Calculated properties

Q: What does PET-MAD-S 1.6 (machine-learned potential) give for zinc-blende ZnO?
A: The modulus of rigidity (Hill average) is 39.08 GPa, the Young's modulus (Voigt–Reuss–Hill average) is 107.7 GPa, the elastic constant C11 is 170.4 GPa, the elastic constant C12 is 135.3 GPa and the elastic constant C44 is 66.24 GPa.
In the lab, ZnO (P63mc) shows a Young's modulus of 119 GPa (ceramic, 298 K, 0.5% porosity). In the lab, ZnO (hexagonal, P63mc) shows a shear modulus of 45 GPa (polycrystal, 293 K).

Q: What does r²SCAN give for CaAl2Si2-type BaCd2As2?
A: The modulus of rigidity (Hill average) is 29.78 GPa, the Young's modulus (Voigt–Reuss–Hill average) is 74.73 GPa, the elastic constant C11 is 97.65 GPa, the elastic constant C12 is 29.10 GPa and the elastic constant C13 is 28.99 GPa.

Q: What does r²SCAN give for orthorhombic BaSnHf2O6 (#25) (remark: doubtful: the cell is unstable against strain in DFT)?
A: The modulus of rigidity (Hill average) is 76.10 GPa, the Young's modulus (Voigt–Reuss–Hill average) is 196.4 GPa, the Poisson's ratio (Voigt–Reuss–Hill average) is 0.291, the polycrystalline P-wave velocity is 5.594 km s⁻¹, the vt (polycrystal) is 3.039 km s⁻¹ and the Debye characteristic temperature from elastic data is 416.0 K.

Q: What does MACE-MPA-0+D3(BJ) (machine-learned potential) give for trigonal HgZnS2 (#156)?
A: The modulus of rigidity (Hill average) is 18.27 GPa, the Young's modulus (Voigt–Reuss–Hill average) is 50.02 GPa, the elastic constant C11 is 89.65 GPa, the elastic constant C12 is 44.45 GPa, the elastic constant C13 is 47.22 GPa and the elastic constant C33 is 120.2 GPa.

Task: estimate the PBE result for trigonal Mn2NiO3 (#164).
Answer: modulus of rigidity (Hill average) 53.10 GPa, Young's modulus (Voigt–Reuss–Hill average) 143.5 GPa, elastic constant C11 256.0 GPa, elastic constant C12 137.3 GPa, elastic constant C13 115.9 GPa and elastic constant C33 209.2 GPa

Task: estimate the MACE-MPA-0 (machine-learned potential) result for tetragonal Y2PN (#123).
Answer: modulus of rigidity (Hill average) 73.14 GPa, Young's modulus (Voigt–Reuss–Hill average) 179.4 GPa, elastic constant C11 200.2 GPa, elastic constant C12 73.19 GPa, elastic constant C13 50.78 GPa and elastic constant C33 235.3 GPa

Task: estimate the SevenNet-0 (machine-learned potential) result for RuMnPtNi (Pmmm).
Answer: modulus of rigidity (Hill average) 64.63 GPa, Young's modulus (Voigt–Reuss–Hill average) 174.8 GPa, Poisson's ratio (Voigt–Reuss–Hill average) 0.353, polycrystalline P-wave velocity 4.691 km s⁻¹, vt (polycrystal) 2.238 km s⁻¹ and Debye characteristic temperature from elastic data 317.2 K

Task: estimate the MACE-MPA-0 (machine-learned potential) result for orthorhombic FePtPdNi (#25).
Answer: modulus of rigidity (Hill average) 84.76 GPa, Young's modulus (Voigt–Reuss–Hill average) 222.8 GPa, Poisson's ratio (Voigt–Reuss–Hill average) 0.315, polycrystalline P-wave velocity 4.997 km s⁻¹, vt (polycrystal) 2.599 km s⁻¹ and Debye characteristic temperature from elastic data 361.3 K

Task: estimate the PBEsol result for tetragonal GeSnO2 (#99).
Answer: modulus of rigidity (Hill average) 28.28 GPa, Young's modulus (Voigt–Reuss–Hill average) 71.12 GPa, elastic constant C11 112.4 GPa, elastic constant C12 103.3 GPa and elastic constant C13 13.08 GPa

Q: What does PET-MAD-S 1.6 (machine-learned potential) give for Ti2Ta (P3m1)?
A: The modulus of rigidity (Hill average) is 38.28 GPa, the Young's modulus (Voigt–Reuss–Hill average) is 103.9 GPa, the elastic constant C11 is 194.4 GPa, the elastic constant C12 is 80.11 GPa, the elastic constant C13 is 88.05 GPa and the elastic constant C33 is 192.9 GPa.

Task: estimate the PBEsol result for trigonal InAl2Sb3 (#156).
Answer: modulus of rigidity (Hill average) 25.81 GPa, Young's modulus (Voigt–Reuss–Hill average) 66.03 GPa, elastic constant C11 88.84 GPa, elastic constant C12 32.68 GPa and elastic constant C13 27.76 GPa

Q: What does PBE give for CuAu-ordered InGaSb2?
A: The modulus of rigidity (Hill average) is 22.78 GPa, the Young's modulus (Voigt–Reuss–Hill average) is 57.47 GPa, the elastic constant C11 is 72.95 GPa, the elastic constant C12 is 17.38 GPa, the elastic constant C13 is 29.46 GPa and the elastic constant C33 is 62.47 GPa.